Computed values

Pt2 Sc1 Zn3 (space group P6/mmm, No. 191) (ε_biax = -0.5% in the (0001) plane) was studied in PET-MAD-S 1.6 (machine-learned potential), where its lowest optical phonon at the zone centre (negative if imaginary) equals -31.88 cm⁻¹. Within PBEsol, Mg4 Se2 Sn1 Te3 (space group R3m, No. 160) is found to have a volume of 24.7 Å³ per atom.